Simulation summary

Sc4N2S3 (C2/m) was studied in r2SCAN, where its Sc 3d orbital occupancy per atom equals 1.4, its occupied Sc 3d band centre relative to the VBM equals -2.21 eV, its N 2p orbital occupancy per atom equals 4.2, its occupied N 2p band centre relative to the VBM equals -1.67 eV, its S 3p orbital occupancy per atom equals 4.9 and its occupied S 3p band centre relative to the VBM equals -2.57 eV.
Within r2SCAN, β-Li2TiO3 is found to have a Ti 3d orbital occupancy per atom of 2.0, an occupied Ti 3d band centre relative to the VBM of -3.01 eV, an O 2p orbital occupancy per atom of 5.1 and an occupied O 2p band centre relative to the VBM of -2.01 eV.